Simulation summary

1. initially bare monoclinic ZrO2(-111), then modified (O replaced by 2 F: 10.5 per nm²), recoil ejection of ZrF from the surface, kick along the outward normal to the group ZrF as a whole with ligands that it shared with its neighbours, which has 3 Zr-O, 4 Zr-F and 1 F-Zr bonds to the surface and whose Zr lies 4.33 Å below the highest atom, 1.33 nm² cell at 0 K: HSE06 on r2SCAN geometries (remark: not checked against measurements) neutral ZrF removal energy at frozen geometry 21.48 eV
2. initially bare Mo(110), then modified (added S: 4.8 per nm²), recoil ejection of MoS from the surface, kick along the outward normal to the group MoS as a whole with ligands that it shared with its neighbours, which has 10 Mo-Mo, 1 Mo-S and 2 S-Mo bonds to the surface and whose Mo lies 1.74 Å below the highest atom, 0.84 nm² cell at 0 K: RPBE on r2SCAN geometries (remark: the same calculation in r2SCAN missed its lab check on differences between elements' cohesive energies) neutral MoS removal energy at frozen geometry 9.20 eV
3. a-HfO$_{2}$ with 6.7 OH per nm², modified by swapping OH for Cl at 1.7 per nm², recoil ejection of Cl from the surface, 1.19 nm² slab at 0 K, Cl launched along the outward normal from 2.32 Å below the top atom, 2 bonds to substrate Hf: PBEsol on r2SCAN geometries (remark: not checked against measurements; a learned potential made the glass) ΔE for removal of neutral Cl to infinity (all atoms frozen) 5.87 eV
4. (100)-oriented Si (2×1 reconstruction, starting termination of one H per dimer atom, subsequent HF uptake of 3.4 nm⁻²), recoil ejection of H from the surface, primary knock-on atom H, 1.92 Å deeper than the outermost atom, 1 H–Si bond to the slab, directed along the normal toward vacuum, 1.18 nm² cell, 0 K: PBEsol on r2SCAN geometries (remark: the same calculation in r2SCAN missed its lab check on differences between elements' cohesive energies) ΔE for removal of neutral H to infinity (all atoms frozen) 3.51 eV
5. initially clean Cu(111) with 4.6 O atoms added per nm², recoil ejection of Cu from the surface, Cu given momentum along the outward surface normal, 9 Cu-Cu and 1 Cu-O bonds to the rest of the surface, Δz = 1.10 Å below the highest atom, 0.66 nm² cell, 0 K: r²SCAN (remark: this method missed its lab check on differences between elements' cohesive energies) ΔE for removal of neutral Cu to infinity (all atoms frozen) 5.19 eV
6. fluorinated bixbyite In$_{2}$O$_{3}$(111) (3.4 bridging F nm⁻²), recoil ejection of F from the surface, topmost F, bonded to 2 In atoms of the slab, initial velocity along the outward normal, 1.78 nm² supercell, T = 0 K: RPBE on r2SCAN geometries (remark: not checked against measurements) ΔE for removal of neutral F to infinity (all atoms frozen) 4.61 eV
7. pristine TiN(100) after an uptake of 22.4 O atoms nm⁻², recoil ejection of Ti from the surface, 0.71 nm² slab at 0 K, Ti launched along the outward normal from 2.15 Å below the top atom, 5 bonds to substrate O: RPBE on r2SCAN geometries (remark: not checked against measurements; the free atom's calculated spin isn't the real one's) ΔE for removal of neutral Ti to infinity (all atoms frozen) 13.07 eV
8. H-terminated 4H-SiC(0001) with one H bonded to every topmost Si, recoil ejection of H from the surface, PKA: outermost H with 1 H–Si bond to the surface, direction: outward normal, cell: 0.98 nm², temperature: 0 K: PBEsol on r2SCAN geometries (remark: not checked against measurements) ΔE for removal of neutral H to infinity (all atoms frozen) 3.92 eV
9. GaN(10-10) slab whose top Ga atoms each carry one NH$_{2}$ and whose top N atoms each carry one H, recoil ejection of Ga(NH2) from the surface, center-of-mass impulse on Ga(NH$_{2}$) along the outward normal, with its Ga atom 2.47 Å below the highest atom and 3 Ga-N bonds to the substrate, cell area 0.99 nm², T = 0 K: r2SCAN+rVV10 on r2SCAN geometries (remark: not checked against measurements) neutral Ga(NH$_{2}$) removal energy at frozen geometry 7.80 eV
10. initially bare Al(111), then modified (added H: 7.3 per nm²), recoil ejection of AlH from the surface, kick along the outward normal to the group AlH as a whole, which has 2 Al-Al and 3 Al-H bonds to the surface and whose Al lies 1.58 Å below the highest atom, 0.83 nm² cell at 0 K: PBEsol on r2SCAN geometries (remark: the same calculation in r2SCAN missed its lab check on differences between elements' cohesive energies) neutral AlH removal energy at frozen geometry 4.58 eV
11. pristine GaAs(110) after an uptake of 1.5 Cl atoms nm⁻², recoil ejection of GaCl from the surface, center-of-mass impulse on GaCl along the outward normal, with its Ga atom 1.79 Å below the highest atom and 3 Ga-As bonds to the substrate, cell area 1.35 nm², T = 0 K: HSE06 on r2SCAN geometries (remark: not checked against measurements) neutral GaCl removal energy at frozen geometry 3.51 eV
12. Ge(100)-2×1 fully covered by H-Ge-Ge-H dimers, recoil ejection of H from the surface, PKA: outermost H with 1 H–Ge bond to the surface, direction: outward normal, cell: 1.28 nm², temperature: 0 K: r2SCAN+rVV10 on r2SCAN geometries (remark: the same calculation in r2SCAN missed its lab check on differences between elements' cohesive energies) ΔE for removal of neutral H to infinity (all atoms frozen) 3.17 eV
13. initially bare amorphous InGaZnO$_{4}$, with O replaced by 2 Br at 3.4 per nm², recoil ejection of InBr from the surface, outward normal kick, whole InBr moiety, anchored by 3 In-O and 2 In-Br bonds, In 1.86 Å below the highest atom, 1.16 nm² cell, 0 K: r2SCAN+rVV10 on r2SCAN geometries (remark: not checked against measurements; a learned potential made the glass) neutral InBr removal energy at frozen geometry 7.02 eV
14. amorphous Si$_{3}$N$_{4}$ bearing NH$_{2}$ and NH, reconstructed and then loaded with 6.9 HCl per square nanometre, recoil ejection of SiCl2 from the surface, center-of-mass impulse on SiCl$_{2}$ along the outward normal, with its Si atom 4.09 Å below the highest atom and 2 Si-N bonds to the substrate, cell area 1.16 nm², T = 0 K: HSE06 on r2SCAN geometries (remark: not checked against measurements; a learned potential made the glass) neutral SiCl$_{2}$ removal energy at frozen geometry 8.19 eV
15. initially bare cubic TaN(100), then modified (added O: 10.4 per nm²), recoil ejection of O from the surface, topmost O, bonded to 2 Ta atoms of the slab, initial velocity along the outward normal, 0.77 nm² supercell, T = 0 K: PBEsol on r2SCAN geometries (remark: not checked against measurements) ΔE for removal of neutral O to infinity (all atoms frozen) 9.17 eV
16. reconstructed OH-terminated amorphous SiO$_{2}$ surface with 0.7 HCl/nm² added, recoil ejection of H from the surface, kick along the outward normal to the H atom and not to its ligands, which has 1 H-Cl bond to the surface or its ligands and lies 0.71 Å below the highest atom, 1.45 nm² cell at 0 K: r²SCAN (remark: not checked against measurements; a learned potential made the glass) ΔE for removal of neutral H to infinity (all atoms frozen) 4.72 eV